Calculated properties

formula  space group  method  remark  result
trigonal N3 Y2 Zr1  P-3m1, No. 164  HSE06  -  elastic constant C33 410.5 GPa; elastic constant C44 153.6 GPa; Poisson's ratio (Hill average) 0.204; longitudinal speed of sound in a polycrystal 7.962 km/s; transverse speed of sound in a polycrystal 4.856 km/s; elastic Debye temperature 671.5 K
rhombohedral Se3 Sn1 Zn1  R-3, No. 148  PBEsol  -  elastic constant C33 22.71 GPa; elastic constant C44 4.56 GPa; Poisson's ratio (Hill average) 0.306
trigonal C1 N2 Ti1 V2  P-3m1, No. 164  HSE06  -  elastic constant C33 572.4 GPa; elastic constant C44 222.6 GPa; Poisson's ratio (Hill average) 0.232; longitudinal speed of sound in a polycrystal 10.02 km/s; transverse speed of sound in a polycrystal 5.917 km/s; elastic Debye temperature 944.1 K
Zr3S5Te  P3m1  rVV10  -  elastic constant C33 42.83 GPa; elastic constant C44 9.57 GPa; Poisson's ratio (Hill average) 0.251
tetragonal Cd1 Sc2 Si2  P4/mbm, No. 127  PBEsol  -  elastic constant C33 147.8 GPa; elastic constant C44 92.47 GPa; Poisson's ratio (Hill average) 0.226; longitudinal speed of sound in a polycrystal 6.247 km/s; transverse speed of sound in a polycrystal 3.715 km/s; elastic Debye temperature 467.8 K
tetragonal Cu2 Ru1 Ti1  P4/mmm, No. 123  HSE06  -  elastic constant C33 261.4 GPa; elastic constant C44 110.3 GPa; Poisson's ratio (Hill average) 0.314; longitudinal speed of sound in a polycrystal 5.754 km/s; transverse speed of sound in a polycrystal 2.999 km/s; elastic Debye temperature 425.2 K
trigonal Mo1 S6 Ti1 W1  P3m1, No. 156  GFN1-xTB (tight binding)  doubtful: it relaxed to a cell whose proportions differ from the given one's by over 8%  elastic constant C33 77.19 GPa; elastic constant C44 7.10 GPa; Poisson's ratio (Hill average) 0.306
tetragonal La1 Ru2 Sn2 Sr1  P4mm, No. 99  PBEsol  -  elastic constant C33 76.67 GPa; elastic constant C44 15.16 GPa; Drude plasma energy (mean over directions) 2.246 eV; Drude plasma energy (in the basal plane) 2.262 eV; Drude plasma energy (along c) 2.213 eV; resistivity times mean free path, ρλ (mean over directions) 23.07 10⁻¹⁶ Ω m²
tetragonal Ca2 Cd1 N1 Sb1  P4/mmm, No. 123  PBEsol  -  elastic constant C33 127.0 GPa; elastic constant C44 51.52 GPa; Poisson's ratio (Hill average) 0.221; longitudinal speed of sound in a polycrystal 4.995 km/s; transverse speed of sound in a polycrystal 2.990 km/s; elastic Debye temperature 357.6 K
tetragonal Cu4 W1  I4/mmm, No. 139  PBEsol  -  elastic constant C33 235.4 GPa; elastic constant C44 114.7 GPa; Drude plasma energy (mean over directions) 6.351 eV; Drude plasma energy (in the basal plane) 7.151 eV; Drude plasma energy (along c) 4.329 eV; resistivity times mean free path, ρλ (mean over directions) 9.354 10⁻¹⁶ Ω m²
tetragonal Ca2 Cu1  I4/mmm, No. 139  PBEsol  -  elastic constant C33 45.84 GPa; elastic constant C44 15.13 GPa; Drude plasma energy (mean over directions) 4.727 eV; Drude plasma energy (in the basal plane) 4.665 eV; Drude plasma energy (along c) 4.848 eV; resistivity times mean free path, ρλ (mean over directions) 12.78 10⁻¹⁶ Ω m²
tetragonal Au3 Ta4 Zn1 Zr4  I4mm, No. 107  PBEsol  -  elastic constant C33 222.1 GPa; elastic constant C44 69.79 GPa; Poisson's ratio (Hill average) 0.338; longitudinal speed of sound in a polycrystal 4.222 km/s; transverse speed of sound in a polycrystal 2.089 km/s; elastic Debye temperature 264.1 K
trigonal Se5 Te1 Zr3  P3m1, No. 156  rVV10  -  elastic constant C33 44.53 GPa; elastic constant C44 11.40 GPa; Poisson's ratio (Hill average) 0.243
tetragonal C2 Hf1 Si1 Ta2  I4mm, No. 107  PBEsol  -  elastic constant C33 270.6 GPa; elastic constant C44 64.65 GPa; Poisson's ratio (Hill average) 0.290; longitudinal speed of sound in a polycrystal 5.282 km/s; transverse speed of sound in a polycrystal 2.875 km/s; elastic Debye temperature 394.2 K
tetragonal Al4 Cu1 Ir3  P4/mmm, No. 123  HSE06  -  elastic constant C33 291.6 GPa; elastic constant C44 136.4 GPa; Poisson's ratio (Hill average) 0.264; longitudinal speed of sound in a polycrystal 5.617 km/s; transverse speed of sound in a polycrystal 3.180 km/s; elastic Debye temperature 445.0 K
trigonal Mo1 N6 Nb2 Zr3  P3m1, No. 156  PBEsol  -  elastic constant C33 546.7 GPa; elastic constant C44 85.76 GPa; Poisson's ratio (Hill average) 0.319; longitudinal speed of sound in a polycrystal 7.579 km/s; transverse speed of sound in a polycrystal 3.909 km/s; elastic Debye temperature 586.8 K
trigonal Hf1 Pt2 Sc2  P-3m1, No. 164  PBEsol  -  elastic constant C33 175.5 GPa; elastic constant C44 52.49 GPa; Drude plasma energy (mean over directions) 3.394 eV; Drude plasma energy (in the basal plane) 3.645 eV; Drude plasma energy (along c) 2.827 eV; resistivity times mean free path, ρλ (mean over directions) 16.81 10⁻¹⁶ Ω m²
trigonal Ag1 Cl6 Cs1 Sn1  P312, No. 149  LDA  -  elastic constant C33 19.23 GPa; elastic constant C44 8.65 GPa; Poisson's ratio (Hill average) 0.411; longitudinal speed of sound in a polycrystal 2.676 km/s; transverse speed of sound in a polycrystal 1.039 km/s; elastic Debye temperature 110.9 K
hexagonal Al1 Rb1 Si1  P6_3/mmc, No. 194  LDA  -  elastic constant C33 48.73 GPa; elastic constant C44 14.13 GPa; Poisson's ratio (Hill average) 0.224; longitudinal speed of sound in a polycrystal 5.048 km/s; transverse speed of sound in a polycrystal 3.010 km/s; elastic Debye temperature 324.3 K
Mg2La3Ag  P4/mmm  PBEsol  -  elastic constant C33 47.63 GPa; elastic constant C44 30.42 GPa; Drude plasma energy (mean over directions) 3.426 eV; Drude plasma energy (in the basal plane) 3.561 eV; Drude plasma energy (along c) 3.139 eV; resistivity times mean free path, ρλ (mean over directions) 15.37 10⁻¹⁶ Ω m²
tetragonal Ba2 Ge2 Rh1 Ru1  P-4m2, No. 115  r2SCAN  doubtful: it relaxed to a cell whose proportions differ from the given one's by over 8%  elastic constant C33 8.43 GPa; elastic constant C44 5.17 GPa; Poisson's ratio (Hill average) 0.205; longitudinal speed of sound in a polycrystal 2.659 km/s; transverse speed of sound in a polycrystal 1.619 km/s; elastic Debye temperature 172.7 K
hexagonal S1 Te1 Ti1  P6_3mc, No. 186  rVV10  -  elastic constant C33 44.52 GPa; elastic constant C44 8.89 GPa; Poisson's ratio (Hill average) 0.271
tetragonal Co1 Ge2 Ru1 Sr1  I-4m2, No. 119  PBEsol  -  elastic constant C33 114.5 GPa; elastic constant C44 63.74 GPa; Drude plasma energy (mean over directions) 3.417 eV; Drude plasma energy (in the basal plane) 2.869 eV; Drude plasma energy (along c) 4.310 eV; resistivity times mean free path, ρλ (mean over directions) 17.55 10⁻¹⁶ Ω m²
tetragonal Cr1 Nb8  I4/mmm, No. 139  PBEsol  -  elastic constant C33 268.2 GPa; elastic constant C44 8.18 GPa; Poisson's ratio (Hill average) 0.448
rhombohedral Hf2 Mo3 Pt1  R-3m, No. 166  HSE06  -  elastic constant C33 356.4 GPa; elastic constant C44 64.67 GPa; Poisson's ratio (Hill average) 0.355; longitudinal speed of sound in a polycrystal 4.852 km/s; transverse speed of sound in a polycrystal 2.301 km/s; elastic Debye temperature 296.9 K
trigonal S1 Se1 Te4 Zr3  P3m1, No. 156  r²SCAN+rVV10  -  elastic constant C33 35.46 GPa; elastic constant C44 11.82 GPa; Poisson's ratio (Hill average) 0.219
tetragonal Al1 Ga1 N1 P1  P-4m2, No. 115  PBEsol  -  elastic constant C33 167.9 GPa; elastic constant C44 83.64 GPa; Poisson's ratio (Hill average) 0.278; Vickers hardness (empirical estimate) 9.581 GPa; longitudinal speed of sound in a polycrystal 7.274 km/s; transverse speed of sound in a polycrystal 4.032 km/s
trigonal Ag2 Al1 Sc3  P-3m1, No. 164  PBEsol  -  elastic constant C33 162.9 GPa; elastic constant C44 32.00 GPa; Drude plasma energy (mean over directions) 3.166 eV; Drude plasma energy (in the basal plane) 3.458 eV; Drude plasma energy (along c) 2.484 eV; resistivity times mean free path, ρλ (mean over directions) 15.95 10⁻¹⁶ Ω m²
rhombohedral Al1 In4 P1 Sb4  R3m, No. 160  r2SCAN  -  elastic constant C33 96.81 GPa; elastic constant C44 21.85 GPa; Poisson's ratio (Hill average) 0.289; Vickers hardness (empirical estimate) 3.591 GPa; longitudinal speed of sound in a polycrystal 3.927 km/s; transverse speed of sound in a polycrystal 2.139 km/s
CsClF  I4/mmm  PBEsol  -  elastic constant C33 51.67 GPa; elastic constant C44 5.11 GPa; Poisson's ratio (Hill average) 0.321; longitudinal speed of sound in a polycrystal 2.881 km/s; transverse speed of sound in a polycrystal 1.478 km/s; elastic Debye temperature 162.6 K
LaMo2Si2C  P4/mmm  PBEsol  -  elastic constant C33 300.9 GPa; elastic constant C44 97.26 GPa; Poisson's ratio (Hill average) 0.247; longitudinal speed of sound in a polycrystal 6.877 km/s; transverse speed of sound in a polycrystal 3.987 km/s; elastic Debye temperature 522.9 K
tetragonal Au2 Pd1 Zn1  P4/mmm, No. 123  HSE06  -  elastic constant C33 151.2 GPa; elastic constant C44 69.55 GPa; Poisson's ratio (Hill average) 0.415; longitudinal speed of sound in a polycrystal 3.463 km/s; transverse speed of sound in a polycrystal 1.318 km/s; elastic Debye temperature 176.9 K